Crystal  Symmetry  System  Method  Result
lonsdaleite (C)  -  (10-11) slab, d_slab = 12.5 Å, hydrogen termination  r2SCAN meta-GGA  electron affinity (EA) 0.44 eV
ordered AlP0.875Sb0.125  Cm  -  HSE06@PBE  theoretical Eg 1.47 eV